Computed values

1. substrate-free SnO$_{2}$ film (tetragonal rutile, P42/mnm) with (101) orientation and 7 layers of cations, before adsorption: PBEsol on r²SCAN+rVV10 geometries (remark: not checked against measurements) surface energy γ (mean of both faces) 1.6 J/m2, energy difference ΔE relative to the bulk tetragonal rutile (P42/mnm) phase 377.2 meV per cation, magnitude of the vacuum-level step across the film 0.00 eV
2. electron-induced heterolytic cleavage SiOBr → SiBr⁺ + O⁻ in the gas phase: CCSD(T)//ωB97X-D3(BJ) (remark: not checked against measurements) 0 K thermochemical limit for the reaction 11.44 eV
3. thermal atomic layer deposition of Mo on Mo(110) from MoOCl$_{3}$ and SiH$_{4}$, with MoOCl$_{3}$ dosed first, doses: 10 Pa for 2 s then 100 Pa for 10 s, with 5 s purges: a mean-field microkinetic model on optB88-vdW//rev-vdW-DF2 (worse than guessing on published processes) (remark: this model missed its lab check; some by-products' volatility is assumed; saturation is unsure, as dense layers rebuild the surface; self-limited growth, with solid MoSi2 favoured) net growth per cycle of molybdenum at a deposition temperature of 200 °C 3.3 atoms/nm²
4. In-Ga-Zn oxide (amorphous, 1:4:1 metal atomic ratio), Ga atom (bonded to 4 O and 1 H; to 4 O without the defect; 1.55 Å from the defect) at an O vacancy holding two H (charge +2; as one H on metal and a hydroxyl; the missing O was bonded to 1 In and 2 Ga; nearest metals Ga at 1.6 Å, Ga at 2.0 Å, In at 2.6 Å, Ga at 3.2 Å and Ga at 3.3 Å): r²SCAN (remark: such values missed their lab check; a learned potential made the glass) ⁷¹Ga QCC (C_Q) 16.1 MHz, quadrupolar asymmetry parameter η$_{Q}$ 0.52
5. hydroxylated monoclinic HfO2(-111), with 2.3 terminal OH and 2.3 bridging OH per nm², C atom (bonded to 2 C and F) of intact adsorbed hexafluorobutadiene, coverage 0.76 per nm²: r²SCAN ΔSCF on r²SCAN+rVV10 geometries (remark: its lab check passed, but had no case like this; a bond of the surface opens) carbon 1s ionisation energy referred to the adsorbate-free surface's vacuum level after calibration against a single measured line 292.24 eV
6. amorphous In-Ga-Zn oxide (In:Ga:Zn = 4:2:3), H atom (of a hydroxyl; nearest O at 1.003 and 1.64 Å; its O has In at 2.11 Å (which has 6 O), Zn at 2.17 Å (5 O), In at 2.27 Å (6 O)) at interstitial H (charge -1; as a hydroxyl; nearest metals In at 2.6 Å, In at 2.8 Å, Zn at 2.8 Å, In at 2.9 Å and Zn at 3.0 Å): LAK on r²SCAN geometries (remark: such values missed their lab check, which had only other elements; a learned potential made the glass; it may ionize in a larger cell; metals trap two of the electrons, and in HSE06 such forms are almost never as stable as charge +1) quadrupolar coupling C_Q(²H) 0.187 MHz, quadrupolar asymmetry parameter η$_{Q}$ 0.04
7. hexagonal Ni$_{3}$Sn, (10$\bar{1}$0) surface orientation, [0001] transport direction, no grain boundaries, purely diffuse surface scattering: r²SCAN + a Boltzmann size-effect model (remark: not checked against measurements; its bulk resistivity comes from a calculation that missed its lab check) 295 K resistivity of a 5 nm-thick film 11.9 μΩ cm, 295 K resistivity of a 10 nm-thick film 9.55 μΩ cm, 295 K resistivity of a 20 nm-thick film 8.21 μΩ cm
8. initially clean NiAl(110) after adsorption of 13.0 N atoms per nm², reaction 1/2 N2(g) → N(surface), cell area 0.92 nm²: RPBE//r²SCAN+rVV10 (remark: r2SCAN+rVV10 missed its lab check; a rebuilt layer, which a real surface needn't reach) mean energy change of the reaction on going from zero to this coverage -0.04 eV, mean energy of reaction for raising the coverage from 8.7 per nm² to this value -0.43 eV
9. gas-phase dissociation HiPr-fmd → (CH3)2CHNHCHNC(CH3)2 + H, parent molecule: N,N'-diisopropylformamidine: PBE0-D3(BJ)//ωB97X-D3(BJ) (remark: not checked against measurements) bond dissociation energy (BDE) at 0 K 3.37 eV
10. quartz-type germanium dioxide, B substitutional on O: r²SCAN with HSE06 band edges (remark: a further charge may be stable) maximum stable charge state 3 e, lowest stable charge state -1 e
11. HfO$_{2}$/In-terminated InP(001), model's only In atom bonded to two O, two P and one H in the InP in a stack: PBEsol on HSE06 geometries (remark: atoms' shifts narrowly missed their lab check; one small model of the interface) initial-state In 3d binding-energy shift (relative to the mean line inside the InP) -0.61 eV
12. indium nitride in No. 186, extrinsic-type stacking fault on the (0001) plane, with a periodicity of 54 Å: HSE06 on r²SCAN geometries calculated bandgap narrowing 0.126 eV, valence band maximum relative to that of the perfect crystal 0.078 eV, CBM shift relative to the perfect crystal -0.048 eV, calculated E$_{g}$ without the fault 0.679 eV
13. cleavage of oxygen from surface-bound CH$_{3}$O, with CH$_{3}$ and O both staying adsorbed, on NbSi$_{2}$(10$\bar{1}$2) terminated by silicon: RPBE//rev-vdW-DF2 (remark: a structure isn't fully relaxed; the surface itself rearranges) intrinsic activation energy of the surface step, from the adsorbed reactant 1.47 eV
14. clean W(110) surface, H2 adsorbed on a full inhibitor layer of trimethoxy(propyl)silane (bound by Si(nPr)(OMe)3 → SiC5H13O2* + CH2O* + ½ H2; 2.0 per nm²), supercell area of 1.48 nm²: optB88-vdW//r²SCAN+rVV10 (remark: r2SCAN+rVV10 missed its lab check on layers' densities and losses; the reference surface relaxed to a lower form) E$_{ads}$ of the molecule (negative = bound) -0.08 eV
15. clean Ru(0001) surface, reaction HBpin → B(pin)* + H* (HBpin = pinacolborane), supercell area of 1.01 nm²: RPBE//r²SCAN+rVV10 (remark: not checked against measurements) reaction energy before product desorption, relative to the separated reactants -0.12 eV
16. tetragonal Hf$_{0.5}$Zr$_{0.5}$O$_{2}$:Ce (P42/nmc, Ce at 6.25% of cations), lattice-matched to the polar phase's (001) plane under 0% biaxial strain, own minimum-energy orientation, cation disorder from a single Hf$_{15}$Zr$_{15}$Ce$_{2}$O$_{64}$ SQS: LDA (remark: the same calculation in r2SCAN+rVV10 missed its lab check) energy relative to the polar orthorhombic Pca2_1 film 34.9 meV per formula unit